Simulation summary

1. Si(111) whose top-layer Si atoms each carry one H, etch step (*Si)SiCl3 + HF(g) → *SiH + SiCl3F(g) (HF breaking the last Si-Si back bond), in-plane supercell area: 1.15 nm2: r²SCAN+rVV10 product-state length of the new Si-H bond 1.50 Å